{"formula": "β-Si3N4(10-10) with 4.5 NH2 and 4.5 NH per nm²", "case": "etch step (*N)2SiF2 + HF(g) + NH3(g) → (*N)SiF3 + *NH + NH3(g) (HF breaking the Si-N back bond, with NH3 as the proton's relay; once the site has reacted with 1 HF), 1.32 nm² cell", "xc": "ωB97M-V//r²SCAN+rVV10", "remark": "not checked against measurements; a proton is already shared or passed in the adsorbed state", "coadsorption energy of the two molecules before reaction (negative = bound) [eV]": -1.40}
{"formula": "α-cristobalite SiO2(101) with 4.9 single silanols per nm²", "case": "reaction O-H* + SiMe(OMe)3 + H2O → O-SiMe(OMe)2* + MeOH + H2O (first ligand exchange), 1.63 nm² cell", "xc": "HSE06-D3(BJ)//r²SCAN+rVV10", "remark": "not checked against measurements", "coadsorption energy of the two molecules before reaction (negative when bound) [eV]": -1.84, "E_rxn (non-interacting reactants to non-interacting products) [eV]": -0.66, "reaction energy from separated reactants to separated products at the most favorable site found [eV]": -0.94, "energy of reaction with all products still adsorbed, relative to the isolated reactants [eV]": -1.81, "E_des of both gaseous products [eV]": 1.15}